Computed values

1. stack of nitrided SiO2 on Si(001), IF1: TASK (remark: one small model of the interface; the same calculation in HSE06 missed its lab check) hole barrier from Si into amorphous SiO2 (VBM of Si minus VBM of amorphous SiO2) 3.62 eV, E_CBM(a-SiO2) − E_CBM(Si) 3.87 eV